We ran HISS + transition-state theory with r2SCAN prefactors on interstitial hydrogen in amorphous InGaZnO₄ quenched at 3 K/ps (mean value over samples) (remark: a learned potential made the glass; the activation energy is too high, to judge by measurements) and found that its log10 of the defect's diffusivity in cm²/s (at 100 °C, Fermi level at the conduction band minimum, with trapping at charge -1) is -19.0, its log10 of the defect's diffusivity in cm²/s (at 200 °C, Fermi level at the conduction band minimum, with trapping at charge -1) is -15.3, its log10 of the defect's diffusivity in cm²/s (at 300 °C, Fermi level at the conduction band minimum, with trapping at charge -1) is -12.9 and its log10 of the defect's diffusivity in cm²/s (at 400 °C, Fermi level at the conduction band minimum, with trapping at charge -1) is -11.1.
When methoxytrimethylsilane adsorbed on bare Ru(0001) (1.01 nm² cell, gas at 10 Pa) is calculated with transition-state theory on r2SCAN+rVV10, the log10 of the equilibrium fractional coverage by the intact molecule, ignoring reactions (250 °C) is -4.1.
When the reaction OH* + OctSH → C8H17S* + H2O (OctSH = 1-octanethiol) on a-SiO₂ (4.1 OH/nm²) (2.90 nm² supercell, gas pressure 10 Pa) is calculated with transition-state theory on rev-vdW-DF2//r2SCAN+rVV10 (remark: this method missed its lab check on sticking probabilities; one patch of a glass that a learned potential made; the slab has a lower form), the Arrhenius activation energy of the reaction from the adsorbed state (250 °C) is 1.59 eV, the log10 of the rate constant of the reaction from the adsorbed state in s⁻¹ (250 °C) is -4.2, the log10 of the reverse rate constant in s⁻¹ (250 °C) is 0.1 and the log10 of the reaction probability per collision (250 °C) is -14.1.
When a polar o-phase (Pca21) HfO₂ (110) film with 8 layers of metal ions and vacuum on both sides (polar axis [001], HCl-covered surfaces (3 HCl/36 Å² each)) is calculated with r2SCAN+rVV10 (remark: not checked against measurements), the surface energy (mean of both faces, relative to the crystal and free HCl at 0 K) is -0.24 J/m², the energy relative to the bulk monoclinic (P21/c) phase and free HCl at 0 K is -24.6 meV per cation, the energy of the crystal that it was cut from relative to the bulk monoclinic (P21/c) phase is 44.8 meV per cation and the energy change from the bare film (per HCl taken up, negative if favorable) is -1.759 eV.
We ran r2SCAN on Cr interstitial at the (111) intrinsic stacking fault in Si [Fd3̄m, No. 227] (charge state +1) and found that its magnetic moment of Cr (on the lowest site in the fault) is 3.74 μB and its magnetic moment of Cr (far from the fault) is 3.51 μB.
When MoO₂Cl₂* → MoOCl₂* + O* on Mo(110) precovered with 7.1 CH₃/nm² (cell cross-section 1.12 nm^2) is calculated with optB88-vdW//rev-vdW-DF2 (remark: the same calculation in rev-vdW-DF2 missed its lab check on clean surfaces' barriers; the saddle has no imaginary mode on a rigid slab), the activation barrier from the adsorbed reactant is 0.18 eV, the energy of the transition state relative to the gas-phase reactant is -2.59 eV and the energy of the transition state less that on the clean surface, both relative to the gas is 2.12 eV.